DFT results

Task: estimate the EAM (force field) result for W2Co3Al (Cmmm) (remark: without LO-TO splitting).
Answer: highest optical phonon frequency at Γ 312 cm-1

Task: estimate the r2SCAN result for Nb3C2 (C2/m, no. 12).
Answer: theoretical density 7.649 g/cc, average nearest-neighbor distance ⟨d_NN⟩ 2.164 Å, length of lattice vector a 5.462 Å, cell parameter along the b axis 9.420 Å, c 5.436 Å and β angle of the conventional unit cell 110.0 °